First-principles data

With DFT (r2SCAN), we obtain for S substituting for O in NbO [Pm-3m] (1 in 12) a N(E) within ~0.4 eV of EF of 0.382 states/eV per atom.
Calculations on TaRhCo2 [P4/mmm] with WC yield a N(E) within ~0.4 eV of EF of 0.979 states/eV per atom.
Calculations on a neutral vacancy on the barium sublattice in Al4Ga3CuBa2 [P-4m2] (30-atom supercell) with optB88-vdW yield a N(E) within ~0.4 eV of EF of 0.396 states/eV per atom.
With DFT (LDA), we obtain for a neutral vacancy on the gallium sublattice (9-fold site) in Ga3LaMg4 [P4/mmm] (32-atom supercell) a N(E) within ~0.4 eV of EF of 0.417 states/eV per atom.
Calculations on Al4In2N3P3 [P1] with MS-B86bl yield a N(E) within ~0.4 eV of EF of 0.089 states/eV per atom.
Calculations on ordered Nb3Al0.5Ga0.5C [Amm2] with DFT (LDA) yield a N(E) within ~0.4 eV of EF of 0.463 states/eV per atom.
Calculations on a neutral vacancy on the molybdenum sublattice in MoZrHfN3 [P-6m2] (48-atom supercell) with DFT (PBEsol) yield a N(E) within ~0.4 eV of EF of 0.484 states/eV per atom.
Calculations on Y5LaC3Se3 [Cm] with DFT (LDA) yield a N(E) within ~0.4 eV of EF of 0.216 states/eV per atom.
Calculations on a neutral vacancy on the nickel sublattice (site 2 of 4) in Sn2Ni9Sb [I4/mmm] (48-atom supercell) with DFT (PBEsol) yield a N(E) within ~0.4 eV of EF of 0.892 states/eV per atom.
With r2SCAN+SOC, we obtain for neutral antimony on the rhodium site (11-fold site) in Rh6SrSbAs3 [P-6m2] (33-atom supercell) a N(E) within ~0.4 eV of EF of 0.493 states/eV per atom.
Calculations on Cu7Ag [P2/m] with hybrid DFT (HSE06) yield a N(E) within ~0.4 eV of EF of 0.220 states/eV per atom.
Calculations on In5Ba3 [P63/mmc] with r2SCAN+SOC yield a N(E) within ~0.4 eV of EF of 0.481 states/eV per atom.
With DFT (r2SCAN), we obtain for MoW3Nb3 [Cm] a N(E) within ~0.4 eV of EF of 0.599 states/eV per atom.
With HLE17, we obtain for Bi2In2Cu [C2/c] a N(E) within ~0.4 eV of EF of 0.417 states/eV per atom.
Calculations on Sn substituting for In in In3Te4 [P-43m] (1 in 12) with WC yield a N(E) within ~0.4 eV of EF of 0.437 states/eV per atom.
Calculations on titanium replacing scandium (next to 8 Ag) in Ag4RhSc5 [P4/mmm] (1/20 substitution) with r2SCAN+D3(BJ) yield a N(E) within ~0.4 eV of EF of 0.767 states/eV per atom, an electron spin polarization in an energy window around EF of 3.71 %, a total magnetic moment per cell of 2.237 Bohr magnetons and a max. atomic spin moment ms of 1.509 Bohr magnetons.
Calculations on a neutral vacancy on the bismuth sublattice (site 2 of 2) in Y5SbBi4 [Immm] (30-atom supercell) with r2SCAN+SOC yield a N(E) within ~0.4 eV of EF of 0.242 states/eV per atom.
With AM05, we obtain for CsCl-type CuPd a N(E) within ~0.4 eV of EF of 1.164 states/eV per atom.
With mBEEF, we obtain for ordered ScZrSe1.5S1.5 [Pm] a N(E) within ~0.4 eV of EF of 0.263 states/eV per atom and an alloy formation enthalpy from the P-6c2 parent compounds ScZrSe3 and ScZrS3 of 4.046 meV/atom.
With HSEsol, we obtain for a neutral vacancy on the strontium sublattice in RuSrP [P4/nmm] (24-atom supercell) a N(E) within ~0.4 eV of EF of 0.408 states/eV per atom.
Calculations on Al substituting for Si in Sc5SiTe4 [I4/m] (1 in 4) with DFT (PBEsol) yield a N(E) within ~0.4 eV of EF of 0.536 states/eV per atom.
Calculations on gallium replacing iron in L12 Fe3Ge (1/24 substitution) with DFT (r2SCAN) yield a N(E) within ~0.4 eV of EF of 0.487 states/eV per atom, an electron spin polarization in an energy window around EF of -17.25 %, a total magnetic moment per cell of 61.73 Bohr magnetons and a max. atomic spin moment ms of 2.818 Bohr magnetons.
With DFT (LDA), we obtain for copper replacing zinc in SnZnMnSe4 [Imma] (1/4 substitution) a N(E) within ~0.4 eV of EF of 0.336 states/eV per atom, an electron spin polarization in an energy window around EF of 41.60 %, a total magnetic moment per cell of 17.29 Bohr magnetons and a max. atomic spin moment ms of 4.382 Bohr magnetons.
Calculations on a neutral vacancy on the lanthanum sublattice (site 2 of 3) in La5Si2Te [Fmmm] (32-atom supercell) with SCAN+rVV10 yield a N(E) within ~0.4 eV of EF of 0.947 states/eV per atom.